compound  case  functional  remark  result
Ga vacancy with added H near the interface of amorphous SiO2 on β-Ga2O3(-201)  2.5 Å inside β-phase Ga2O3 from interface #1  TASK  one site in one model; includes a wider rearrangement of the stack; the same calculation in HSE06 missed its lab check  (+2/+1) defect level above EV of β-Ga2O3 0.89 eV; (+1/0) defect level above EV of β-Ga2O3 0.66 eV; (0/-2) defect level above EV of β-Ga2O3 1.24 eV
Sn on Ga's site with added H near the interface of amorphous Al2O3 on β-Ga2O3(-201)  0.5 Å inside β-phase Ga2O3 from interface #1  DFT (r2SCAN)  one site in one model; one charge is only metastable; the same calculation in HSE06 missed its lab check  (+2/+1) defect level above EV of β-Ga2O3 3.27 eV